Simulation summary

- BaGe2P2 in P4_2mc: AMSET (on HSE06's bands) μ_e in the photodiode 108.7 cm² V⁻¹ s⁻¹, hole drift mobility in the photodiode 104.0 cm² V⁻¹ s⁻¹
- Ag2BeSnSe4 in I-4: AMSET (on HSE06's bands) μ_e in the photodiode 420.9 cm² V⁻¹ s⁻¹, hole drift mobility in the photodiode 42.0 cm² V⁻¹ s⁻¹
- Sr2CeO4 in Pbam: AMSET (on r2SCAN's bands) μ_e in the photodiode 1.0 cm² V⁻¹ s⁻¹, hole drift mobility in the photodiode 2.8 cm² V⁻¹ s⁻¹
- Sr2YAg5Se6 in C2/m: AMSET (on r2SCAN's bands) μ_e in the photodiode 39.0 cm² V⁻¹ s⁻¹, hole drift mobility in the photodiode 13.3 cm² V⁻¹ s⁻¹
- perovskite LaInO3: AMSET (on r2SCAN's bands) μ_e in the photodiode 50.6 cm² V⁻¹ s⁻¹, hole drift mobility in the photodiode 10.6 cm² V⁻¹ s⁻¹
- BiMgO3 in R3, wavelength: 430, thickness: 2000, diameter: 80, bias: 5, gap: HSE06, bands: semilocal: AMSET (on r2SCAN's bands) μ_e in the photodiode 12.5 cm² V⁻¹ s⁻¹, hole drift mobility in the photodiode 5.6 cm² V⁻¹ s⁻¹
- HgGa4As4Se in R3m: AMSET (on HSE06's bands) μ_e in the photodiode 2119.3 cm² V⁻¹ s⁻¹, hole drift mobility in the photodiode 145.3 cm² V⁻¹ s⁻¹
- AgBiP2S6 in P-1: AMSET (on r2SCAN's bands) μ_e in the photodiode 15.7 cm² V⁻¹ s⁻¹, hole drift mobility in the photodiode 2.5 cm² V⁻¹ s⁻¹
- Cd4ZnSe5 in R3m: AMSET (on HSE06's bands) μ_e in the photodiode 393.2 cm² V⁻¹ s⁻¹, hole drift mobility in the photodiode 37.9 cm² V⁻¹ s⁻¹
- Ag2In2TeS3 in C2, wavelength: 940, thickness: 600, diameter: 5, bias: 1.2, gap: G0W0, bands: hse06: AMSET (on HSE06's bands) μ_e in the photodiode 384.3 cm² V⁻¹ s⁻¹, hole drift mobility in the photodiode 34.8 cm² V⁻¹ s⁻¹
- ScInSe2 in R-3m: AMSET (on HSE06's bands) μ_e in the photodiode 26.0 cm² V⁻¹ s⁻¹, hole drift mobility in the photodiode 104.0 cm² V⁻¹ s⁻¹
- Ag2CdSnTe4 in I-4, wavelength: 980, thickness: 1500, diameter: 30, bias: 3, gap: HSE06, bands: hse06: AMSET (on HSE06's bands) μ_e in the photodiode 1650.0 cm² V⁻¹ s⁻¹, hole drift mobility in the photodiode 121.6 cm² V⁻¹ s⁻¹
- monoclinic ScOF in P2_1/c: AMSET (on r2SCAN's bands) μ_e in the photodiode 5.9 cm² V⁻¹ s⁻¹, hole drift mobility in the photodiode 12.1 cm² V⁻¹ s⁻¹
- Ba2ZnGe2OS6 in P-421m, wavelength: 400, thickness: 2000, diameter: 80, bias: 5, gap: HSE06, bands: semilocal: AMSET (on r2SCAN's bands) μ_e in the photodiode 67.7 cm² V⁻¹ s⁻¹, hole drift mobility in the photodiode 2.3 cm² V⁻¹ s⁻¹
- pyrochlore Y2Ge2O7 in Fd-3m, wavelength: 193, thickness: 2000, diameter: 50, bias: 3, gap: G0W0, bands: semilocal: AMSET (on r2SCAN's bands) μ_e in the photodiode 147.5 cm² V⁻¹ s⁻¹, hole drift mobility in the photodiode 10.5 cm² V⁻¹ s⁻¹
- ilmenite-type CaSnO3: AMSET (on r2SCAN's bands) μ_e in the photodiode 116.4 cm² V⁻¹ s⁻¹, hole drift mobility in the photodiode 4.6 cm² V⁻¹ s⁻¹
- RbNbCl6 in C2/c: AMSET (on r2SCAN's bands) μ_e in the photodiode 0.8 cm² V⁻¹ s⁻¹, hole drift mobility in the photodiode 0.4 cm² V⁻¹ s⁻¹
- AgInS2 in Pna2_1: AMSET (on r2SCAN's bands) μ_e in the photodiode 388.5 cm² V⁻¹ s⁻¹, hole drift mobility in the photodiode 16.2 cm² V⁻¹ s⁻¹
- HgZn2Te3 in Cc: AMSET (on r2SCAN's bands) μ_e in the photodiode 891.1 cm² V⁻¹ s⁻¹, hole drift mobility in the photodiode 62.2 cm² V⁻¹ s⁻¹
- SrLa4ON4 in I4, wavelength: 193, thickness: 1000, diameter: 30, bias: 2, gap: HSE06, bands: semilocal: AMSET (on r2SCAN's bands) μ_e in the photodiode 79.6 cm² V⁻¹ s⁻¹, hole drift mobility in the photodiode 24.4 cm² V⁻¹ s⁻¹
- NaZnAs in Pnma: AMSET (on r2SCAN's bands) μ_e in the photodiode 1278.7 cm² V⁻¹ s⁻¹, hole drift mobility in the photodiode 30.9 cm² V⁻¹ s⁻¹
- CsDyO2 in P63/mmc: AMSET (on r2SCAN's bands) μ_e in the photodiode 41.5 cm² V⁻¹ s⁻¹, hole drift mobility in the photodiode 5.1 cm² V⁻¹ s⁻¹
- NaAg3O2 in Ibam: AMSET (on r2SCAN's bands) μ_e in the photodiode 21.7 cm² V⁻¹ s⁻¹, hole drift mobility in the photodiode 24.5 cm² V⁻¹ s⁻¹
- In2HfS3 in P2_1/m: AMSET (on r2SCAN's bands) μ_e in the photodiode 65.2 cm² V⁻¹ s⁻¹, hole drift mobility in the photodiode 57.9 cm² V⁻¹ s⁻¹